Simulation summary

Formula & Method & Remark & Result \\
\hline
+1.5%-strained HO–Si–Si–CH$_{3}$ dimer configuration & VASP (PBE, half hole) & - & Si 2p core-level shift of the left atom 0.90 eV \\
cation-first In$_{4}$P$_{3}$As-on-GaInAs$_{2}$ heterojunction at a strain of +0% & HSE06 with PBE spin-orbit shift and PBE potential alignment & positive if it keeps its carrier in the second material & valence-band lineup 0.285 eV; ΔE$_{c}$ 0.255 eV \\